* YNaSSe in R3m: r²SCAN E_f -2.1 eV atom⁻¹
* Mg5CrNi2O8 in P4/mmm: r²SCAN E_f -2.4 eV atom⁻¹